DFT results

[DFT-PBEsol] Y,H-codoped polar orthorhombic HfO₂ (Pca2₁) with Y on 3.12% of cation sites and H on 1.56% of anion sites, zero stress, single Hf₃₁YO₆₃H SQS, single domain, axis 1 ∥ long axis, axis 3 ∥ P (fluorite reference) (remark: not checked against measurements): piezoelectric constant d33 = -2.0 pm/V, piezoelectric constant d31 = -2.4 pm/V, piezoelectric constant d32 = -1.9 pm/V, piezoelectric constant d15 = -2.4 pm/V, piezoelectric constant d24 = 7.3 pm/V, piezoelectric constant d33,f of a clamped film (along c) = -3.40 pm/V
[r2SCAN+rVV10] bare ruthenium (0001) substrate, band of the bend of CH bonded to two C and two Ru (mixed with the bend of CH bonded to two C and Ru; skeletal bend at CH bonded to two C and two Ru; the lower in wavenumber of 2 such; one mode per cell) at the reacting site before the step C5H5* → C5H4* + H* (earlier: Cp is adsorbed alone), 1.0 nm² surface cell: share of the named motion in the band = 46 %